Calculated properties

1. Al3 In1 P4 (space group #25): r²SCAN total (electronic + ionic) dielectric constant 10.2
2. As1 Na3 Sb2 Sr3 (space group #189), at 6 GPa: vdW-DF2 calculated minimum direct band gap 1.216 eV
3. Fe1 Ni1 Se2 (space group #115): r2SCAN+rVV10 (remark: not the ground state; doubtful) average volume per atom 19.4 Å³/atom
4. Ba1 In2 Te4 (space group #97): r²SCAN ΔE_f -0.97 eV atom⁻¹